Al3Cu (P-3m1); optB88-vdW; DOS near EF (about ±0.2 eV): 0.303 states/eV per atom; Fermi-surface average of vF: 11.00 10⁵ m/s
SnTiS2Se2 (P-3m1), at p = 6 GPa; LDA+SOC; DOS near EF (about ±0.2 eV): 0.201 states/eV per atom
Zr2Mo3N5 (P-6m2); TM; DOS near EF (about ±0.2 eV): 0.439 states/eV per atom
VGeAs (I4mm); r²SCAN; DOS near EF (about ±0.2 eV): 0.509 states/eV per atom; Fermi-surface average of vF: 3.327 10⁵ m/s